Computed values

r²SCAN run on In-Ga-Zn oxide (amorphous, 2:1:2 metal atomic ratio), O atom (bonded to 1 In and 3 Zn; 3.99 Å from the defect) at interstitial H (charge +1; as a hydroxyl; nearest metals Zn at 2.5 Å, In at 2.7 Å, Zn at 2.7 Å, In at 2.8 Å and In at 3.5 Å) (remark: not checked against measurements; a learned potential made the glass; includes a lasting rearrangement of the glass; without the cell's charged background, about 0.2 eV higher per unit of positive charge; with the core hole its sign may differ) finished: ΔEB(O 1s, initial state) with respect to the pristine-film O average = -0.14 eV, initial-state O 1s core-level binding energy shift relative to the same atom in the defect-free structure = 0.00 eV
r²SCAN run on amorphous In-Ga-O with In:Ga = 2:1, O atom (bonded to 3 In and 1 Ga; 3.51 Å from the defect) at an O vacancy with one H 4.4 Å away (charge +1; as H on metal; the missing O was bonded to 1 In and 2 Ga; the metals nearest to the vacant site are Ga at 2.1 Å, Ga at 2.5 Å, In at 2.7 Å, In at 3.1 Å and Ga at 3.2 Å) (remark: not checked against measurements; a learned potential made the glass; without the cell's charged background, about 0.2 eV higher per unit of positive charge; with the core hole its sign may differ) finished: ΔEB(O 1s, initial state) with respect to the pristine-film O average = 0.68 eV, initial-state O 1s core-level binding energy shift relative to the same atom in the defect-free structure = 0.13 eV
r²SCAN run on amorphous In-Ga-Zn oxide (In:Ga:Zn = 1:3:6), O atom (bonded to 1 Ga and 2 Zn; 3.01 Å from the defect) at an O vacancy (charge +2; the missing O was bonded to 1 Ga and 3 Zn; nearest metals Zn at 2.3 Å, Zn at 2.5 Å, Zn at 2.6 Å, Ga at 2.8 Å and Zn at 3.2 Å) (remark: not checked against measurements; a learned potential made the glass; includes a lasting rearrangement of the glass; without the cell's charged background, about 0.2 eV higher per unit of positive charge; with the core hole its sign may differ) finished: ΔEB(O 1s, initial state) with respect to the pristine-film O average = -0.17 eV, initial-state O 1s core-level binding energy shift relative to the same atom in the defect-free structure = 0.09 eV
r²SCAN run on amorphous Ga-Zn-O with Ga:Zn = 2:1, O atom (bonded to 2 Ga and 1 Zn; 3.42 Å from the defect) at an O vacancy (charge 0; the missing O was bonded to 2 Ga and 1 Zn; nearest metals Ga at 1.5 Å, Ga at 1.7 Å, Zn at 2.6 Å, Zn at 3.2 Å and Ga at 3.6 Å) (remark: not checked against measurements; a learned potential made the glass; with the core hole its sign may differ) finished: ΔEB(O 1s, initial state) with respect to the pristine-film O average = 0.74 eV, initial-state O 1s core-level binding energy shift relative to the same atom in the defect-free structure = -0.02 eV
r²SCAN run on In-Ga-Zn oxide (amorphous, 10:1:1 metal atomic ratio), O atom (bonded to 2 In and 1 Zn; 1.54 Å from the defect) at interstitial H (charge -1; as a hydroxyl; nearest metals In at 2.6 Å, In at 2.6 Å, In at 2.7 Å, In at 2.8 Å and In at 3.1 Å) (remark: not checked against measurements; a learned potential made the glass; it may ionize in a larger cell; metals trap two of the electrons, and in HSE06 such forms are almost never as stable as charge +1; without the cell's charged background, about 0.2 eV higher per unit of positive charge; with the core hole its sign may differ) finished: ΔEB(O 1s, initial state) with respect to the pristine-film O average = -0.09 eV, initial-state O 1s core-level binding energy shift relative to the same atom in the defect-free structure = 0.40 eV
r²SCAN run on amorphous In-Ga-Zn oxide (In:Ga:Zn = 2:3:1), O atom (bonded to 1 In, 1 Ga and 2 Zn; 3.13 Å from the defect) at an O vacancy holding two H (charge +2; as one H on metal and a hydroxyl; the missing O was bonded to 1 In and 2 Ga; nearest metals Ga at 1.8 Å, In at 2.2 Å, Ga at 2.5 Å, Ga at 3.4 Å and Ga at 3.8 Å) (remark: not checked against measurements; a learned potential made the glass; without the cell's charged background, about 0.2 eV higher per unit of positive charge; with the core hole its sign may differ) finished: ΔEB(O 1s, initial state) with respect to the pristine-film O average = 0.69 eV, initial-state O 1s core-level binding energy shift relative to the same atom in the defect-free structure = 0.17 eV
r²SCAN run on amorphous In2O3, O atom (bonded to 4 In; 1.70 Å from the defect) at an O vacancy (charge +2; the missing O was bonded to 3 In; nearest metals In at 2.0 Å, In at 2.1 Å, In at 2.2 Å, In at 3.4 Å and In at 3.6 Å) (remark: not checked against measurements; a learned potential made the glass; without the cell's charged background, about 0.2 eV higher per unit of positive charge; with the core hole its sign may differ) finished: ΔEB(O 1s, initial state) with respect to the pristine-film O average = 0.35 eV, initial-state O 1s core-level binding energy shift relative to the same atom in the defect-free structure = 0.45 eV
r²SCAN run on amorphous Ga-Zn-O with Ga:Zn = 1:1, O atom (bonded to 2 Ga and 1 Zn; 2.50 Å from the defect) at interstitial H (charge +1; as a hydroxyl; nearest metals Ga at 2.3 Å, Zn at 2.4 Å, Zn at 2.5 Å, Ga at 2.7 Å and Ga at 2.8 Å) (remark: not checked against measurements; a learned potential made the glass; without the cell's charged background, about 0.2 eV higher per unit of positive charge; with the core hole its sign may differ) finished: ΔEB(O 1s, initial state) with respect to the pristine-film O average = -0.08 eV, initial-state O 1s core-level binding energy shift relative to the same atom in the defect-free structure = 0.15 eV
r²SCAN run on amorphous Ga-Zn oxide (Ga:Zn = 1:5), O atom (bonded to 1 Ga and 2 Zn; 3.14 Å from the defect) at an O vacancy (charge +2; the missing O was bonded to 1 Ga and 3 Zn; nearest metals Zn at 2.0 Å, Zn at 2.4 Å, Zn at 2.6 Å, Ga at 2.6 Å and Zn at 3.0 Å) (remark: not checked against measurements; a learned potential made the glass; without the cell's charged background, about 0.2 eV higher per unit of positive charge; with the core hole its sign may differ) finished: ΔEB(O 1s, initial state) with respect to the pristine-film O average = 0.03 eV, initial-state O 1s core-level binding energy shift relative to the same atom in the defect-free structure = 0.14 eV
r²SCAN run on amorphous In-Ga-Zn oxide (In:Ga:Zn = 2:1:1), O atom (bonded to 3 In and 1 Ga; 3.08 Å from the defect) at two interstitial H from a split H2 (charge 0; as one H on metal and a hydroxyl; the metals nearest to either H are In at 1.7 Å, Zn at 2.5 Å, Ga at 2.6 Å, In at 2.6 Å and Ga at 3.0 Å) (remark: not checked against measurements; a learned potential made the glass; the structure isn't a minimum in HSE06; with the core hole its sign may differ) finished: ΔEB(O 1s, initial state) with respect to the pristine-film O average = -0.20 eV, initial-state O 1s core-level binding energy shift relative to the same atom in the defect-free structure = 0.08 eV
r²SCAN run on In-Ga-Zn oxide (amorphous, 3:2:1 metal atomic ratio), O atom (bonded to 2 In and 1 Ga; 3.04 Å from the defect) at an O vacancy holding two H (charge 0; as two H on metals; the missing O was bonded to 2 In and 1 Ga; nearest metals Ga at 2.0 Å, In at 2.0 Å, In at 2.2 Å, Ga at 3.2 Å and Ga at 3.4 Å) (remark: not checked against measurements; a learned potential made the glass; with the core hole its sign may differ) finished: ΔEB(O 1s, initial state) with respect to the pristine-film O average = -0.03 eV, initial-state O 1s core-level binding energy shift relative to the same atom in the defect-free structure = 0.00 eV
r²SCAN run on amorphous In-Zn-O with In:Zn = 1:2, O atom (bonded to 4 Zn; 3.79 Å from the defect) at interstitial H (charge -1; as a hydroxyl; nearest metals Zn at 2.5 Å, Zn at 2.6 Å, Zn at 2.6 Å, In at 2.7 Å and In at 2.7 Å) (remark: not checked against measurements; a learned potential made the glass; it may ionize in a larger cell; metals trap two of the electrons, and in HSE06 such forms are almost never as stable as charge +1; includes a lasting rearrangement of the glass; without the cell's charged background, about 0.2 eV higher per unit of positive charge; with the core hole its sign may differ) finished: ΔEB(O 1s, initial state) with respect to the pristine-film O average = 0.25 eV, initial-state O 1s core-level binding energy shift relative to the same atom in the defect-free structure = 0.09 eV